Within r2SCAN, an extra B atom in amorphous Ti60Ni40 (in one cell, at the most stable site, with nearby atoms Ni 1.97, Ni 2.08, Ni 2.13, Ti 2.25, Ti 2.30, Ti 2.31, Ti 2.36, Ti 2.43 Å away) (remark: a learned potential made the glass) is found to have a boron vibrational wavenumber in the fixed host (lowest of three modes) of 461 cm⁻¹, a vibrational wavenumber of B in the frozen host (intermediate of three modes) of 523 cm⁻¹ and a highest of the three normal-mode frequencies of boron in a rigid host of 614 cm⁻¹.
Within rev-vdW-DF2, B adatoms on the stepped Ru(10$\bar{1}$5) surface (1.0 B atoms/nm², most stable site) is found to have a ν$_{min}$(B) (lowest of 3 modes, fixed host) of 369 cm⁻¹, a B local vibrational mode (LVM) frequency, middle of three, host frozen of 478 cm⁻¹ and a highest of the three B normal-mode frequencies in a rigid host of 509 cm⁻¹.